{"compound": "non-polar orthorhombic (Pbcn) Hf0.5Zr0.5O2 with N on 3.12% of the anion sites and F on 3.12% of the anion sites", "system": "stress-free, one quasi-random Hf16Zr16O60N2F2 cell", "method": "r²SCAN+rVV10", "mean Bader net atomic charge on hafnium [e]": 2.72, "mean Bader net atomic charge on zirconium [e]": 2.69, "mean Bader net atomic charge on oxygen [e]": -1.36, "mean Bader net atomic charge on fluorine [e]": -0.82, "mean Bader net atomic charge on nitrogen [e]": -1.73}